Simulation summary

- ScRuIn in No. 63: r²SCAN volume 18.6 A^3/atom